Computed values

Q: What does DD-RSH-CAM give for Ba_Be in wurtzite beryllium oxide (remark: this charge state isn't settled)?
A: The distance from the Ba atom to its nearest neighbour, O (charge +2) is 2.17 Å, the displacement of the Ba atom from the lattice site (charge +2) is 0.10 Å, the distance from the Ba atom to its nearest neighbour, O (charge +1) is 2.18 Å, the displacement of the Ba atom from the lattice site (charge +1) is 0.12 Å, the distance from the Ba atom to its nearest neighbour, O (charge 0) is 2.23 Å and the displacement of the Ba atom from the lattice site (charge 0) is 0.11 Å.